{"compound": "gaseous BH2OC(CF3)(CHC(CF3)(O))", "method": "PBE0-D3(BJ)", "shortest B-H distance [Å]": 1.190, "d_max(B-H) [Å]": 1.21, "B-O interatomic distance [Å]": 1.54, "C-O interatomic distance [Å]": 1.26, "minimum C–C bond length [Å]": 1.390, "r_max(C–C) [Å]": 1.53}
{"compound": "gaseous BH3(NHMe2)⁺", "system": "doublet, cation of: (dimethylamine)trihydridoboron", "method": "ωB97X-D3(BJ)", "minimum B–H distance between central atom and ligand [Å]": 1.183, "maximum centre-to-ligand B–H distance [Å]": 1.278, "boron–nitrogen distance [Å]": 1.540, "minimum H-B-H angle [°]": 56, "largest H–B–H bond angle [°]": 119, "narrowest H–B–N angle [°]": 114}